Q: What does r²SCAN+rVV10 give for wurtzite AlN co-doped with Be (12.5% of cation sites) and Zr (12.5% of cation sites) (zero stress, one Al$_{36}$Be$_{6}$Zr$_{6}$N$_{48}$ special quasirandom structure (SQS))?
A: The average length of bonds to Be is 1.816 angstrom.